DFT results

DFT-PBEsol run on InScO(101̄1) surface [No. 166], 5.9 Å thick layer finished: density of states within about 0.2 eV of the Fermi level = 0.307 states/eV per atom
DFT-PBEsol run on PdY₂Se [No. 166] finished: density of states within about 0.2 eV of the Fermi level = 0.683 states/eV per atom, mean Fermi velocity = 3.633 10⁵ m/s
HSEsol run on AuPtW(100) surface [No. 129], 5.5 Å thick layer finished: density of states within about 0.2 eV of the Fermi level = 0.448 states/eV per atom
DFT-r2SCAN run on Al₂Ni₃Co₂(001) surface [No. 12], 11.2 Å thick layer finished: density of states within about 0.2 eV of the Fermi level = 0.651 states/eV per atom, spin polarisation near the Fermi level = -35.29 %, largest spin moment on one atom = 1.923 μB